DFT results

Crystal & Case & Theory & Remark & Result \\
\hline
the reaction SiHCl* → SiH* + Cl* on Si-terminated tetragonal MoSi2(112) & - & harmonic transition-state theory on r2SCAN+rVV10//rev-vdW-DF2 & the same calculation in rev-vdW-DF2 missed its lab check on barriers & log10(k$_{f}$/s⁻¹) at 200 °C 8.9; log10(k$_{f}$/s⁻¹) at 300 °C 9.5; log10(k$_{f}$/s⁻¹) at 400 °C 9.9 \\
splitting of an adsorbed CO species into atomic C and atomic O, both adsorbed on Ru(0001) & - & harmonic transition-state theory on RPBE//rev-vdW-DF2 & - & log10(k$_{f}$/s⁻¹) at 200 °C -12.9; log10(k$_{f}$/s⁻¹) at 300 °C -8.5; log10(k$_{f}$/s⁻¹) at 400 °C -5.4; log10 of the backward rate constant in site⁻¹ s⁻¹ at 300 °C and unit coverages -5.5; base-10 logarithm of the reactive sticking coefficient at 300 °C -10.1 \\
reaction cyclo[CH2CH2CH2CHCHCH]* → chd* + H* on Al-terminated RuAl(100) & chd: 1,3-cyclohexadiene & harmonic transition-state theory on r2SCAN+rVV10//rev-vdW-DF2 & the same calculation in rev-vdW-DF2 missed its lab check on barriers & log10(k$_{f}$/s⁻¹) at 200 °C 1.2; log10(k$_{f}$/s⁻¹) at 300 °C 3.2; log10(k$_{f}$/s⁻¹) at 400 °C 4.7; log10 of the backward rate constant in site⁻¹ s⁻¹ at 300 °C and unit coverages 5.5 \\
the reaction Rh(CO)* → Rh* + CO* on Rh(111) precovered with 9.9 AlCl per nm² & 1.01 nm² cell & harmonic transition-state theory on rev-vdW-DF2 & this method missed its lab check on clean surfaces' barriers; the surface itself rearranges; the layer rearranges into a higher form than its reference, and a lower one may exist & log10(k$_{f}$/s⁻¹) at 200 °C 1.8; log10(k$_{f}$/s⁻¹) at 300 °C 4.1; log10(k$_{f}$/s⁻¹) at 400 °C 5.6 \\
CH$_{2}$N* → CH$_{2}$* + N* on Mo(111) & - & harmonic transition-state theory on r2SCAN+rVV10//rev-vdW-DF2 & the same calculation in rev-vdW-DF2 missed its lab check on barriers & log10(k$_{f}$/s⁻¹) at 200 °C 6.1; log10(k$_{f}$/s⁻¹) at 300 °C 7.4; log10(k$_{f}$/s⁻¹) at 400 °C 8.3; log10 of the backward rate constant in site⁻¹ s⁻¹ at 300 °C and unit coverages 1.3 \\
splitting of surface-bound OH into adsorbed hydrogen and oxygen atoms on Al/Ir-terminated IrAl(110) & - & harmonic transition-state theory on r2SCAN+rVV10//rev-vdW-DF2 & the same calculation in rev-vdW-DF2 missed its lab check on barriers & log10(k$_{f}$/s⁻¹) at 200 °C 3.9; log10(k$_{f}$/s⁻¹) at 300 °C 5.5; log10(k$_{f}$/s⁻¹) at 400 °C 6.6; log10 of the backward rate constant in site⁻¹ s⁻¹ at 300 °C and unit coverages 0.7 \\
cleavage of oxygen from surface-bound MoOCl$_{4}$, with MoCl$_{4}$ and O both staying adsorbed, on Mo$_{5}$Si$_{3}$(110) terminated by silicon & - & harmonic transition-state theory on rev-vdW-DF2 & this method missed its lab check on barriers; it probably has a faster way to split; further bonds break past the saddle & log10(k$_{f}$/s⁻¹) at 200 °C 9.7; log10(k$_{f}$/s⁻¹) at 300 °C 10.2; log10(k$_{f}$/s⁻¹) at 400 °C 10.6; base-10 logarithm of the reactive sticking coefficient at 300 °C 0.0 \\
reaction Ir(cod)(Cp)* → Ir(Cp)* + cod* on Ir(111) & cod: 1,5-cyclooctadiene & harmonic transition-state theory on rev-vdW-DF2 & this method missed its lab check on barriers; DFT didn't follow the whole path & log10(k$_{f}$/s⁻¹) at 200 °C -4.0; log10(k$_{f}$/s⁻¹) at 300 °C -0.9; log10(k$_{f}$/s⁻¹) at 400 °C 1.3; log10 of the backward rate constant in site⁻¹ s⁻¹ at 300 °C and unit coverages -19.5; base-10 logarithm of the reactive sticking coefficient at 300 °C -8.1 \\
H-elimination step cyclo[CH$_{2}$CH$_{2}$CH$_{2}$CH$_{2}$CH$_{2}$CH]* → cyclo[CH$_{2}$CH$_{2}$CH$_{2}$CH$_{2}$CHCH]* + H* on an Cu(111) slab & - & harmonic transition-state theory on r2SCAN+rVV10//rev-vdW-DF2 & the same calculation in rev-vdW-DF2 missed its lab check on barriers & log10(k$_{f}$/s⁻¹) at 200 °C 6.6; log10(k$_{f}$/s⁻¹) at 300 °C 7.8; log10(k$_{f}$/s⁻¹) at 400 °C 8.7; log10 of the backward rate constant in site⁻¹ s⁻¹ at 300 °C and unit coverages 4.7 \\
reaction Ta((CH3)3CN)(N(CH3)2)3* → Ta(N(CH3)2)3* + (CH3)3CN* on Al-terminated Al3Ta(110) & - & harmonic transition-state theory on optB88-vdW//rev-vdW-DF2 & the same calculation in rev-vdW-DF2 missed its lab check on barriers & log10(k$_{f}$/s⁻¹) at 200 °C -3.0; log10(k$_{f}$/s⁻¹) at 300 °C -0.3; log10(k$_{f}$/s⁻¹) at 400 °C 1.7; log10 of the backward rate constant in site⁻¹ s⁻¹ at 300 °C and unit coverages -3.0; base-10 logarithm of the reactive sticking coefficient at 300 °C -0.6 \\
the reaction cyclo[CH(SiI2)CHCHCHCH]* → (Cp)* + SiI2* on Si-terminated C54-TiSi2(111) & - & harmonic transition-state theory on r2SCAN+rVV10//rev-vdW-DF2 & the same calculation in rev-vdW-DF2 missed its lab check on barriers & log10(k$_{f}$/s⁻¹) at 200 °C 8.3; log10(k$_{f}$/s⁻¹) at 300 °C 9.0; log10(k$_{f}$/s⁻¹) at 400 °C 9.6 \\
the reaction SiHCl* → SiCl* + H* on Ni/Si-terminated NiSi(111) & - & harmonic transition-state theory on r2SCAN+rVV10//rev-vdW-DF2 & the same calculation in rev-vdW-DF2 missed its lab check on barriers; the saddle is mainly another motion than the bond's breaking & log10(k$_{f}$/s⁻¹) at 200 °C 9.9; log10(k$_{f}$/s⁻¹) at 300 °C 10.3; log10(k$_{f}$/s⁻¹) at 400 °C 10.7; log10 of the backward rate constant in site⁻¹ s⁻¹ at 300 °C and unit coverages 1.2 \\